DFT results

## Pb2HfSnO6 (R3), neutral Hf-on-Pb antisite (site 1 of 2), 30-atom cell
DD-PBE0 results
calculated maximum bandgap in the neighbourhood of the Fermi energy: 3.138 eV
calculated E$_{gap}$ (HOMO-LUMO): 3.138 eV

## Zr$_2$NbTe$_6$ (C2/m, #12), isolated sheet, 1 monolayer
HSE06+D3(BJ) results
near-Fermi-level density of states (DOS, window half-width ≈ 0.2 eV): 0.372 states/eV per atom

## (11$\bar{2}$0) ordered CdS$_{0.6}$Te$_{0.4}$ surface (R3m, #160), 6.4 Å slab
optPBE-vdW results
calculated bandgap energy: 1.45 eV
experiment: CdS0.6Te0.4 (alloy): optical gap 1.54 eV (film, direct allowed transition, Tauc plot)

## (11$\bar{2}$0) Cd$_3$S$_2$Te surface (P3m1, #156), 10.7 Å slab
HSE06 results
surface formation energy: 0.25 J/m^2

## ordered MoS$_{1.5}$Te$_{0.5}$ (C2/m, #12)
HSE06 results
calculated maximum bandgap in the neighbourhood of the Fermi energy: 1.085 eV
calculated E$_{gap}$ (HOMO-LUMO): 1.085 eV

## (001) monoclinic Y$_2$O$_3$ surface, 14.0 Å slab
HSE06 results
calculated min. direct gap: 1.911 eV
experiment: bulk Y2O3 (Ia-3): band gap 5.6 eV (approximate)

## Cu$_2$ZrTeS$_2$ (C2/m, #12)
HSE06 results
calculated bandgap energy: 0.72 eV

## SiO$_2$ (R$\bar{3}$, #148), gallium substituting for silicon, substitution level 1/12
PBE0 results
calculated maximum bandgap in the neighbourhood of the Fermi energy: 5.325 eV
calculated E$_{gap}$ (HOMO-LUMO): 2.508 eV
net magnetic moment of the simulation cell (spin only): 1 Bohr magnetons
maximum site-projected spin moment: 0.472 Bohr magnetons
experiment: undoped SiO2 (amorphous): band gap 8.9 eV (approximate)

## VCu$_4$Ru$_4$ (I4/mmm, #139)
r2SCAN results
D$_{calc}$: 10.41 g/cc
avg. NN distance r$_{NN}$: 2.516 Å
a-axis lattice constant: 7.665 Å
unit cell dimension c: 3.853 Å
average nearest-neighbor distance around Ru (CN = 12): 2.626 Å
average nearest-neighbor distance around Cu (CN = 12): 2.606 Å

## (110) RuCo$_2$GeSi$_2$ surface (P4mm, #99), 8.1 Å slab
PBEsol results
surface formation energy: 1.17 J/m^2

## ScTi$_2$VO$_6$ (R3, #146), neutral titanium vacancy defect (site 2 of 2), 40-atom cell, μ$_i$ = μ$_i$(pure element)
r2SCAN+rVV10 results
remark: doubtful: it includes the strain energy of another functional's geometry
energy of formation: 2.68 eV

## La2SnSe5, (100) film, about 12 Å thick (on the ordered crystal's own axes), with S for the outermost Se
r2SCAN results
calculated bandgap energy: 0.00 eV

## TaNiGa (P$\bar{6}$m2, #187)
optPBE-vdW results
near-Fermi-level density of states (DOS, window half-width ≈ 0.2 eV): 0.758 states/eV per atom
⟨v$_F$⟩: 2.885 10⁵ m/s

## beta-Mg$_2$SiO$_4$, arsenic substituting for silicon, substitution level 1/4
rSCAN results
net magnetic moment of the simulation cell (spin only): 1 Bohr magnetons
maximum site-projected spin moment: 0.247 Bohr magnetons

## Ir$_2$NiCu$_2$Al$_3$ (Cmm2, #35), neutral iridium on the copper site, 32-atom cell, μ$_i$ = μ$_i$(pure element)
r2SCAN+rVV10 results
energy of formation: -0.06 eV

## LaYGe3 (Cmcm), (001) surface, 8.0 Å film
HISS results
remark: doubtful
near-Fermi-level density of states (DOS, window half-width ≈ 0.2 eV): 0.302 states/eV per atom

## LiH$_2$SeI (Pmma, #51), neutral iodine vacancy defect, calculated in a cell of 40 atoms
TM results
net magnetic moment of the simulation cell (spin only): 1 Bohr magnetons
maximum site-projected spin moment: 0.230 Bohr magnetons

## PtTe2 (P-3m1), Ca substituting for Pt, 1 in 18
LDA results
near-Fermi-level density of states (DOS, window half-width ≈ 0.4 eV): 0.392 states/eV per atom

## wurtzite ZnO (P63mc), Se substituting for Zn, 1 in 18
GW (G0W0@r2SCAN) results
calculated maximum bandgap in the neighbourhood of the Fermi energy: 1.967 eV
calculated E$_{gap}$ (HOMO-LUMO): 1.967 eV
experiment: undoped ZnO (P63mc): band gap 3.3 eV (298 K)

## In$_8$N$_3$As$_5$ (I$\bar{4}$m2, #119), selenium substituting for arsenic (site 1 of 2), substitution level 1/10
r2SCAN results
near-Fermi-level density of states (DOS, window half-width ≈ 0.4 eV): 0.095 states/eV per atom

## HfPtSe$_2$Te$_2$ (Cm, #8), isolated sheet, 3 monolayers
r2SCAN+D3(BJ)-ATM results
remark: doubtful
ionization potential: 5.05 eV

## (001) CaCoF$_4$ surface (I4$_1$/a, #88), 5.5 Å slab
r2SCAN results
conduction band minimum below the vacuum level: 3.45 eV

## V$_2$S (P4/nmm, #129), neutral sulfur vacancy defect, 24-atom supercell, V-rich conditions
r2SCAN+D3(BJ) results
energy of formation: 0.82 eV

## Pd5AuIn6 (P2/m), (001) surface, 14.0 Å film
HSE06 results
calculated bandgap energy: 0.00 eV